Computed values

We ran hybrid DFT (HSE06) on ScOs2Ge2 (I4/mmm) and found that its calculated E_gap is 0.0 eV.
When TiNiAl (P63/mmc) is calculated with DFT (PBEsol), the B0 is 147 GPa.
We ran DFT (PBEsol) on In3PAsSb (Pm) ((001) plane strained biaxially by +1%) and found that its cell volume per atom is 30 Å^3/atom.
When SnGeSTe (Pm) (under uniaxial strain of -1.5% in the [010] direction) is calculated with rev-vdW-DF2 (remark: doubtful: the gap is so narrow that the bands may be inverted), the directionally averaged hole effective mass (harmonic mean) is 0.256 m0.
When Zr15Ru (Pm-3m) is calculated with SG4, the calculated E_gap is 0.0 eV.
We ran HSE06+D3(BJ) on C6H9N3S2 (P21) (+1.5% biaxial strain in the (001) plane) (remark: doubtful: the cell isn't fully relaxed) and found that its electron band mass is 1.79 m0.
We ran DFT (PBEsol) on Sn5Si4C3 (Pm) and found that its calculated E_gap is 0.0 eV.
When Sr2TeSeV4O16 (C2/m) is calculated with ωB97X, the calculated minimum direct band gap is 7.284 eV.
We ran PET-OMAD-S (machine-learned potential) on SrPdSn2 (Pnma) (remark: without LO-TO splitting) and found that its highest Γ-point phonon frequency is 175 cm⁻¹.
When Pb4SSe2Te (F222) ((110) plane strained biaxially by +1.5%) is calculated with hybrid DFT (HSE06), the calculated E_gap is 0.4 eV.
We ran hybrid DFT (HSE06) on PbTi2SnO6 (Amm2) (under uniaxial strain of -1.5% in the [100] direction) and found that its a-axis length is 3.741 angstrom, its unit-cell edge length b is 7.607 angstrom, its unit cell dimension c is 9.557 angstrom, its density ρ is 6.320 g/cm3, its nearest-neighbor distance averaged over all atoms is 1.956 angstrom and its minimum first-shell coordination distance d_min of Pb is 2.539 angstrom.
When CsZnP (P-6m2) (-2.4% uniaxial strain along [1-100]) is calculated with hybrid DFT (HSE06), the cell volume per atom is 28 Å^3/atom.
When K2Na2PoTe (P4/nmm) is calculated with DFT (PBEsol), the elastic constant C33 is 28.11 GPa, the elastic constant C44 is 8.61 GPa, the Poisson's ratio νH in the Hill approximation is 0.270, the polycrystalline longitudinal elastic wave velocity vl is 2.853 km s⁻¹, the S-wave velocity of the polycrystalline material is 1.601 km s⁻¹ and the Debye temperature from elastic constants is 161.8 K.
We ran DFT (LDA) on Co3Cu3Al2 (Amm2) and found that its magnetic moment is 0.3 Bohr magnetons per atom.
We ran SCAN+rVV10 on SnPo (F-43m) and found that its mean density of states in a window of roughly ±0.2 eV centred on EF is 0.402 states/eV per atom and its mean carrier speed at the Fermi energy is 5.177 10⁵ m/s.
We ran HLE16 on Ca3BiClBr2 (P4/mmm) and found that its electron band mass is 0.64 m0.